Calculated properties

Crystal & Space group & Theory & Result \\
\hline
SnI$_2$F$_2$ & I4/mmm & r2SCAN+rVV10 & crystal density 4.70 g/cm3; E$_{hull}$ (compound itself excluded from the hull) 19 meV atom⁻¹; E$_{coh}$ per atom 3.15 eV atom⁻¹ \\
Sc$_5$Ga$_3$ & Cmmm & DFT (r2SCAN) & crystal density 4.42 g/cm3; E$_{hull}$ (compound itself excluded from the hull) 111 meV atom⁻¹; E$_{coh}$ per atom 4.08 eV atom⁻¹; electronic density of states at the Fermi level N(E$_F$) 0.80 per eV per atom \\